Si transport along the coincidence interface of Rh(111) with α-Al2O3(0001), Al-terminated (matched at 3:1 surface cells, rotated by 30°, Al2O3 strained by -2.2% and -2.2%) was studied in r2SCAN meta-GGA (remark: this method missed its lab check; an idealized interface; the cell's two interfaces act on each other across the thin layer), where its relative energy of substitutional Si, referenced to the most stable Si state there equals 0.00 eV, its energy of the Si–vacancy pair on the Rh lattice sites above the Si ground-state configuration there equals 1.06 eV and its Si interstitial(cy) energy relative to the Si ground-state configuration there equals 0.28 eV.

Si diffusion along the Σ3(112)[1-10] symmetric tilt GB in fcc Al was studied in RPBE (remark: the same calculation in r2SCAN missed its lab check), where its relative energy of substitutional Si, referenced to the most stable Si state there equals 0.00 eV, its energy of the Si–vacancy pair on the Al lattice sites above the Si ground-state configuration there equals 0.41 eV and its Si interstitial(cy) energy relative to the Si ground-state configuration there equals 0.30 eV.

migration of silicon in the plane of the coincidence interface between Al(111) and the Ti-terminated (111) face of TiN (matched at 13:12 surface cells, rotated by 16.1°, TiN strained by -1.7% and -1.7%) was studied in DFT (PBEsol) (remark: the same calculation in r2SCAN missed its lab check; an idealized interface), where its relative energy of substitutional Si, referenced to the most stable Si state there equals 0.00 eV, its energy of the Si–vacancy pair on the Al lattice sites above the Si ground-state configuration there equals 0.63 eV and its Si interstitial(cy) energy relative to the Si ground-state configuration there equals 1.23 eV.